| Formula | Symmetry | Functional | Remark | Magnetization M [μB per atom] |
|---|---|---|---|---|
| SnMo2SrAs6 | P-3m1, trigonal | r2SCAN | - | 0.00 |
| ordered Ba0.5Ca0.5PbSn | P-3m1, trigonal | r2SCAN | - | 0.00 |
| RuHgCu2Se4 | I-42m, tetragonal | r²SCAN+rVV10 | - | 0.00 |
| Ti2Si2O7 | C2/m, monoclinic | HSE06 | - | 0.00 |
| Cu2O(O2) | P2/c | r²SCAN+U | - | 0.00 |
| Re2MoNaO6 | P-1, triclinic | r²SCAN+rVV10 | - | 0.00 |
| Li5AsH2 | Cmmm, orthorhombic | r²SCAN+rVV10 | - | 0.00 |
| IrAu3OF4 | P-1, triclinic | r2SCAN | the magnetic order is undecided | 0.19 |
| InMgO2 | P42/mmc, tetragonal | r2SCAN | - | 0.00 |
| CaSi2Sb | C2/m, monoclinic | r2SCAN | - | 0.00 |
| TiCuSrS3 | Cmcm, orthorhombic | r2SCAN | the magnetic order is undecided | 0.00 |
| Mn13O16(PO4)2 | I4122 | HSE06 | - | 1.36 |
| MnO2 | I41/amd, tetragonal | r²SCAN+U | - | 0.00 |
| La2SbO5 | Pc, monoclinic | r²SCAN+rVV10 | - | 0.00 |
| TaFe4SrBa3RbO13 | P63mc, hexagonal | r2SCAN | - | 0.00 |
| FeHfSi2 | Immm, orthorhombic | r2SCAN | the magnetic order is undecided | 0.00 |